DFT results

Calculations on a neutral interstitial H atom (H_i) in Zn4CdMgTe6 [P1] (36-atom cell, from the pure elements) with DFT-PBEsol yield a defect formation enthalpy ΔH_f of 1.96 eV.

With DFT-r2SCAN, we obtain for a (100) film of CuNiO2 (about 7 Å thick (on the ordered crystal's own axes), with Ag for the outermost Cu) a D(E) averaged from about 0.2 eV below to about 0.2 eV above E_F of 0.459 states/eV per atom, a spin polarisation near the Fermi level of -50.87 % and a maximum atom-resolved spin moment of 1.002 Bohr magnetons.